Calculated properties

adsorbate-free Co(0001), surface Co atom (bonded to H and 9 Co; level with the adsorbate-free surface's top heavy atom; one of 4 alike) beside reacted H2Se (split into Se (on Co) and 2 × H (on Co)), coverage 1.19 × 10¹⁴ cm⁻² by RPBE ΔSCF on r2SCAN+rVV10 geometries (remark: its lab check passed, but had no case like this; other products may be lower; about the mean of a spin-split line) → E$_B$(Co 2p3/2) − E$_B$(substrate Co 2p3/2) -0.12 eV